{"formula": "orthorhombic Cs2Te3", "sg": "#36", "xc": "r²SCAN+rVV10", "elastic modulus c44 [GPa]": 6.2, "elastic modulus c55 [GPa]": 11.2, "elastic modulus c66 [GPa]": 9.4}
{"formula": "monoclinic GaPt2Ca2", "sg": "#15", "xc": "DFT (r2SCAN)", "elastic modulus c11 [GPa]": 152, "elastic modulus c12 [GPa]": 58.8, "elastic modulus c13 [GPa]": 69.7, "elastic modulus c22 [GPa]": 117, "elastic modulus c23 [GPa]": 54.2, "elastic modulus c33 [GPa]": 132}
{"formula": "orthorhombic InSc2O", "sg": "#63", "xc": "DFT (r2SCAN)", "elastic modulus c44 [GPa]": 47.5, "elastic modulus c55 [GPa]": 101, "elastic modulus c66 [GPa]": 50.2}
{"formula": "triclinic C12H28Cs2MgN12O22", "sg": "#2", "xc": "r²SCAN+rVV10", "elastic modulus c44 [GPa]": 20.9, "elastic modulus c55 [GPa]": 7.8, "elastic modulus c66 [GPa]": 3.0, "elastic modulus c14 [GPa]": 3.0, "elastic modulus c15 [GPa]": -0.5, "elastic modulus c16 [GPa]": 0.3}
{"formula": "orthorhombic NiK2As2", "sg": "#63", "xc": "r²SCAN+rVV10", "elastic modulus c11 [GPa]": 46.3, "elastic modulus c12 [GPa]": 16.4, "elastic modulus c13 [GPa]": 10.0, "elastic modulus c22 [GPa]": 34.4, "elastic modulus c23 [GPa]": 26.7, "elastic modulus c33 [GPa]": 57.3}
{"formula": "Ni2S3", "sg": "R-3c", "xc": "DFT (r2SCAN)", "elastic modulus c11 [GPa]": 186, "elastic modulus c12 [GPa]": 75.3, "elastic modulus c13 [GPa]": 79.9, "elastic modulus c33 [GPa]": 151, "elastic modulus c44 [GPa]": 53.5, "elastic modulus c14 [GPa]": -4.3}
{"formula": "trigonal ordered Ge0.125Si0.875O2", "sg": "#152", "xc": "DFT (r2SCAN)", "elastic modulus c11 [GPa]": 81.7, "elastic modulus c12 [GPa]": 14.5, "elastic modulus c13 [GPa]": 16.4, "elastic modulus c33 [GPa]": 109, "elastic modulus c44 [GPa]": 56.3, "elastic modulus c14 [GPa]": 15.1}
{"formula": "triclinic C14H13NO3S", "sg": "#2", "xc": "r²SCAN+rVV10", "elastic modulus c24 [GPa]": 3.7, "elastic modulus c25 [GPa]": 2.2, "elastic modulus c26 [GPa]": -4.7, "elastic modulus c34 [GPa]": -0.9, "elastic modulus c35 [GPa]": 6.2, "elastic modulus c36 [GPa]": -0.2}